Computed values

Q: What does the Bethe-Salpeter equation (on r2SCAN's bands) give for Sm3NS3 (space group No. 62)?
A: The BSE binding energy of the lowest singlet exciton is 0.123 eV and the splitting between the lowest singlet and the first non-dark singlet is 123 meV.

Task: estimate the r2SCAN meta-GGA result for a Ta5GeSi2(213) slab (space group No. 140).
Answer: molecular H2O adsorption energy (DFT, r2SCAN) -1.25 eV

Task: estimate the r2SCAN+rVV10 result for Rb2TeSe4 (space group C2/m).
Answer: shallow-donor binding energy in the hydrogenic effective-mass approximation 84.2 meV, donor Bohr radius 6.03 Å and effective static dielectric constant seen by a point charge 13.3

Q: What does r2SCAN+U+rVV10 give for K2CuF4 (space group No. 64)?
A: The formation enthalpy is -2.6 eV atom⁻¹.

Q: What does RPBE give for the (100) surface of ZrSe2 (space group Fd-3m)?
A: The E_ads(H) from RPBE is 0.31 eV.

Task: estimate the a hydrogen-like model (on r2SCAN's band mass) result for Zn(i) in NaCl-type BaO (remark: a hydrogen-like estimate).
Answer: donor level below the CBM 0.00 eV and depth of the deepest CTL from the closest band edge 0.01 eV

Q: What does r2SCAN meta-GGA give for CeAu2Al2 (space group P4/nmm)?
A: The formation enthalpy is -0.8 eV atom⁻¹.

Q: What does HSE06 hybrid DFT give for TlY3O6 (space group R-3)?
A: The formation enthalpy is -2.9 eV atom⁻¹.